First-principles data

r²SCAN run on Nb3MoRu2 (Cmmm) finished: shortest Nb–Mo bond length = 2.72 angstrom, shortest Nb–Ru bond length = 2.75 angstrom
r2SCAN+rVV10 run on C₆H₁₆Cu₂F₄N₂O₆P₂ (No. 14) finished: elastic stiffness constant C44 = 14.2 GPa, elastic stiffness constant C55 = 7.7 GPa, elastic stiffness constant C66 = 5.9 GPa, elastic stiffness constant C15 = 4.4 GPa, elastic stiffness constant C25 = -2.0 GPa, elastic stiffness constant C35 = -0.3 GPa
r²SCAN run on RuPtGaAl (No. 216) finished: Bader volume averaged over Ru sites = 18.4 Å³, Bader volume averaged over Pt sites = 21.4 Å³, Bader volume averaged over Ga sites = 10.4 Å³, Bader volume averaged over Al sites = 4.8 Å³
r²SCAN run on Ba₄IrAu (No. 140) finished: shortest Ba–Ir bond length = 3.07 angstrom, shortest Ba–Au bond length = 3.43 angstrom
r2SCAN+rVV10 run on Tl₄Pd₃Cl₁₀ (No. 122) finished: calculated band gap Eg = 1.28 eV
r²SCAN run on Y₄MnOS₆ (No. 186) finished: principal component of the electric field gradient at the manganese site = 0.56 ×10²¹ V/m², quadrupole asymmetry parameter for manganese = 0.00, absolute value of the nuclear quadrupole coupling constant of manganese = 4.48 MHz, highest nuclear quadrupole resonance frequency of manganese = 1.34 MHz, principal component of the electric field gradient at the oxygen site = 0.70 ×10²¹ V/m², quadrupole asymmetry parameter for oxygen = 0.00
r²SCAN run on K₂YbMoO₄(PO₄) (No. 73) finished: magnetic moment on the ytterbium atom = 0.95 Bohr magnetons
r²SCAN run on Zr₃RhN (No. 63) finished: principal component of the electric field gradient at the rhodium site = 11.7 ×10²¹ V/m², quadrupole asymmetry parameter for rhodium = 0.63, principal component of the electric field gradient at the nitrogen site = -0.54 ×10²¹ V/m², quadrupole asymmetry parameter for nitrogen = 0.72, absolute value of the nuclear quadrupole coupling constant of nitrogen = 0.268 MHz, highest nuclear quadrupole resonance frequency of nitrogen = 0.249 MHz